Calculated properties

Crystal	Space group	Method	Remark	ΔH$_{f}$ [eV per atom]	observed
InSb-I	-	r2SCAN meta-GGA	doubtful: it includes the strain energy of another functional's geometry	-0.24	formation enthalpy = -30.5 kJ/mol (cubic, 298 K)
cubic Ba$_{2}$O$_{6}$TaY	-	SevenNet-l3i5 (machine-learned potential)	-	-3.16	-
wolframite-type O$_{4}$ScTa	-	DFT (PBE)	doubtful: it includes the strain energy of another functional's geometry	-3.17	-
Mo$_{2}$SSe$_{2}$Te	P2$_{1}$/m	PBE+D3(BJ)	-	-0.65	-
NbTe$_{4}$W	P$\bar{6}$m2	rev-vdW-DF2	-	-0.24	-
HfCoNiSi2	P4/nmm	r2SCAN+rVV10	doubtful: it includes the strain energy of another functional's geometry	-0.76	-
CGe$_{3}$Si$_{2}$	P3m1	PET-OMAD-S (machine-learned potential)	-	0.32	-
HfS$_{2}$Se$_{2}$Sn	Pm	rev-vdW-DF2	-	-0.93	-
LaNiZn	P$\bar{6}$2m	DFT (PBE)	doubtful: it includes the strain energy of another functional's geometry	-0.32	-
Si7CGe6	Cm	MACE-MPA-0 (machine-learned potential)	-	0.15	-
Ag$_{3}$AsS$_{4}$	Pmn2$_{1}$	MACE-MPA-0 (machine-learned potential)	-	-0.09	-
Ba2TiSnO6	P4/mmm	DFT (PBE)	doubtful: it includes the strain energy of another functional's geometry	-2.67	-
In2AlAs2Sb	P3m1	DFT (PBEsol)	-	-0.18	-
BN	F$\bar{4}$3m	rSCAN	doubtful: it includes the strain energy of another functional's geometry	-1.38	formation enthalpy = -1.379 eV/atom (cubic (c-BN), 298 K)
Ti2NbN3	I4/mmm	DFT-LDA	doubtful: it includes the strain energy of another functional's geometry	-1.93	-
ordered W$_{0.5}$Mo$_{0.5}$O$_{3}$	Cmm2	WC	doubtful: it includes the strain energy of another functional's geometry	-2.09	-